Computed values

amorphous Si3N4 with 4.3 NH2 and 4.3 NH per nm², reaction NH2* + BuSH → SBu* + NH3 (BuSH = butanethiol), 1.16 nm² cell, gas at 10 Pa
functional: transition-state theory on HSE06-D3(BJ)//r²SCAN+rVV10
remark: not checked against measurements; its edge-sharing tetrahedra may be unusually reactive; one patch of a glass that a learned potential made; the slab has a lower form
Arrhenius-form activation energy for release of the gaseous product from the surface at 250 °C: 0.45 eV
log10 k_des (k_des in s⁻¹) for the gaseous product at 250 °C: 10.6

amorphous WO3 with 4.1 OH per nm² (a model of tungsten's native oxide), carrying the product of O-H* + MoO2Cl2 → O-MoO2Cl* + HCl, reaction MoO2Cl* + H2 → MoHO2* + HCl, 10 Pa gas pressure, 1.46 nm² cell
functional: transition-state theory on ωB97M-V//r²SCAN+rVV10
remark: not checked against measurements; one patch of a glass that a learned potential made; the precursor's own reaction is doubtful
Arrhenius-form activation energy for release of the gaseous product from the surface at 250 °C: 0.23 eV
log10 k_des (k_des in s⁻¹) for the gaseous product at 250 °C: 12.3

amorphous SiO2 surface with an OH density of 4.1 nm⁻², reaction O-H* + SiH3Cl → O-SiH3* + HCl, 10 Pa gas pressure, 1.45 nm² cell
functional: transition-state theory on HSE06-D3(BJ)//r²SCAN+rVV10
remark: not checked against measurements; one patch of a glass that a learned potential made; the reference surface relaxed to a lower form; the slab has a lower form
Arrhenius-form activation energy for release of the gaseous product from the surface at 250 °C: 0.34 eV
log10 k_des (k_des in s⁻¹) for the gaseous product at 250 °C: 11.9

amorphous HfO2 with 6.7 OH per nm², reaction O-H* + Hf(MeCp)2Me(OMe) → O-Hf(MeCp)2Me* + MeOH (Hf(MeCp)2Me(OMe) = methoxo(methyl)bis(methylcyclopentadienyl)hafnium), 1.19 nm² cell, gas at 10 Pa
functional: transition-state theory on optB88-vdW//r²SCAN+rVV10
remark: not checked against measurements; one patch of a glass that a learned potential made
Arrhenius-form activation energy for release of the gaseous product from the surface at 250 °C: 0.58 eV
log10 k_des (k_des in s⁻¹) for the gaseous product at 250 °C: 10.1

amorphous TiO2 surface with an OH density of 4.1 nm⁻², reaction O-H* + Hf(NO3)4 → O-Hf(NO3)3* + HNO3, 10 Pa gas pressure, 1.46 nm² cell
functional: transition-state theory on optB88-vdW//r²SCAN+rVV10
remark: not checked against measurements; one patch of a glass that a learned potential made
Arrhenius-form activation energy for release of the gaseous product from the surface at 250 °C: 0.77 eV
log10 k_des (k_des in s⁻¹) for the gaseous product at 250 °C: 10.7

amorphous MoO3 with 4.1 × 10¹⁴ OH/cm² (model of Mo native oxide), reaction O-H* + HfCpCl3 → O-Hf(C5H5)Cl2* + HCl (HfCpCl3 = trichloro(cyclopentadienyl)hafnium), 10 Pa gas pressure, 1.46 nm² cell
functional: transition-state theory on HSE06-D3(BJ)//r²SCAN+rVV10
remark: not checked against measurements; one patch of a glass that a learned potential made
Arrhenius-form activation energy for release of the gaseous product from the surface at 250 °C: 0.52 eV
log10 k_des (k_des in s⁻¹) for the gaseous product at 250 °C: 11.0

Cu native-oxide surrogate, Cu2O(100) with 5.6 bridging OH per square nanometer, reaction C5H7O2* + H* → Hacac at a full inhibitor layer of acetylacetone (enol) (bound by Hacac + OH* → C5H7O2* + H2O; 2.8 per nm²), cell footprint 1.43 nm²
functional: transition-state theory on r²SCAN+rVV10
remark: this method missed its lab check on layers' densities and losses
Arrhenius-form activation energy for release of the gaseous product from the surface at 250 °C: 1.19 eV
log10 of the pre-exponential factor for product desorption in s⁻¹ at 250 °C: 18.5
log10 k_des (k_des in s⁻¹) for the gaseous product at 250 °C: 7.1

bare Cu(111), reaction C4H4N* + H2O → pyrrole + OH* at a full inhibitor layer of pyrrole (bound by pyrrole → C4H4N* + ½ H2; 4.0 per nm²), 1.48 nm² cell, gas at 10 Pa
functional: transition-state theory on rev-vdW-DF2//r²SCAN+rVV10
remark: r2SCAN+rVV10 missed its lab check on layers' densities and losses; other bonds change too
Arrhenius-form activation energy for release of the gaseous product from the surface at 250 °C: 0.81 eV
log10 k_des (k_des in s⁻¹) for the gaseous product at 250 °C: 10.2

amorphous Al2O3 surface with an OH density of 7.2 nm⁻², reaction OH* + PhCOOH → C7H5O2* + H2O (PhCOOH = benzoic acid), 10 Pa gas pressure, 1.11 nm² cell
functional: transition-state theory on r²SCAN+rVV10
remark: not checked against measurements; one patch of a glass that a learned potential made; other bonds change too; the slab has a lower form; with estimated vibrations
Arrhenius-form activation energy for release of the gaseous product from the surface at 250 °C: 0.42 eV
log10 of the pre-exponential factor for product desorption in s⁻¹ at 250 °C: 15.8
log10 k_des (k_des in s⁻¹) for the gaseous product at 250 °C: 11.8

amorphous Ta2O5 surface with an OH density of 4.7 nm⁻², reaction [C4H9O3P]H* + Ru(EtCp)2 → [C4H9O3P]Ru(EtCp)* + EtCpH (Ru(EtCp)2 = bis(ethylcyclopentadienyl)ruthenium) at a full inhibitor layer of butylphosphonic acid (bound by BuPO3H2 + OH* → PC4H10O3* + H2O; 4.7 per nm²), less one molecule per cell,, 10 Pa gas pressure, 1.27 nm² cell
functional: transition-state theory on rev-vdW-DF2//r²SCAN+rVV10
remark: not checked against measurements; one patch of a glass that a learned potential made; the reference layer relaxed to a lower form; the separated products may be too high; the slab has a lower form; with estimated vibrations
Arrhenius-form activation energy for release of the gaseous product from the surface at 250 °C: 1.35 eV
log10 k_des (k_des in s⁻¹) for the gaseous product at 250 °C: 6.7

TiN(111) capped by 1 ML O in the next-layer N positions, with one in three O bearing H, reaction O-H* + HfCp2Cl2 → O-Hf(C5H5)2Cl* + HCl (HfCp2Cl2 = dichlorobis(cyclopentadienyl)hafnium), 10 Pa gas pressure, 0.93 nm² cell
functional: transition-state theory on optB88-vdW//r²SCAN+rVV10
remark: not checked against measurements
Arrhenius-form activation energy for release of the gaseous product from the surface at 250 °C: 0.42 eV
log10 k_des (k_des in s⁻¹) for the gaseous product at 250 °C: 11.1

hydroxylated m-ZrO2(-111), bridging OH coverage 4.5 nm⁻², reaction C6H11O* + H2 → C6H12O + H* at a full inhibitor layer of 3-hexyne (bound by hexyne + H* → C6H11*; 3.0 per nm²), 10 Pa gas pressure, 1.33 nm² cell
functional: transition-state theory on optB88-vdW//r²SCAN+rVV10
remark: r2SCAN+rVV10 missed its lab check on layers' densities and losses
Arrhenius-form activation energy for release of the gaseous product from the surface at 250 °C: 1.02 eV
log10 k_des (k_des in s⁻¹) for the gaseous product at 250 °C: 9.5